Simulation summary

formula  symmetry  system  functional  remark  result
Mo3S4Se2  -  sheet  PBEsol  -  mean electron mass 0.50 m_e
F1 Mg2 Sc1 Se3  P-6m2  biaxially strained by -3% in the (0001) plane  PBEsol  doubtful  mean electronic relative permittivity 8.028; long-wavelength refractive index (mean over directions) 2.833